Computed values

r2SCAN+rVV10 run on β-Si₃N₄(0001) terminated with 6.0 NH₂ and 6.0 NH groups per nm², reaction N-H* + Zr(NEtMe)4 → N-Zr(NEtMe)3* + HNEtMe (first ligand exchange), 1.50 nm² cell finished: net Bader charge of the reacting H atom at the saddle point = 0.46 e, net Bader charge of the reacting Zr atom at the saddle point = 2.41 e
r2SCAN+rVV10 run on OH-covered a-SiO₂ with 4.1 OH nm⁻², reaction O-H* + O-SiPh(OMe)2* → (O)2SiPh(OMe)* + MeOH (later ligand exchange; following O-H* + SiPh(OMe)3 → O-SiPh(OMe)2* + MeOH; the grafted Si is bonded to one O of the surface), 1.45 nm² cell (remark: one patch of a glass that a learned potential made) finished: net Bader charge of the reacting H atom at the saddle point = 0.64 e, net Bader charge of the reacting Si atom at the saddle point = 3.20 e
r2SCAN+rVV10 run on hydroxylated anatase TiO2(001), with 4.7 terminal OH per nm², reaction O-H* + ZnEt2 → O-ZnEt* + C2H6 (first ligand exchange), 1.28 nm² cell finished: net Bader charge of the reacting H atom at the saddle point = 0.48 e, net Bader charge of the reacting Zn atom at the saddle point = 0.94 e, net Bader charge of the reacting C atom at the saddle point = -0.39 e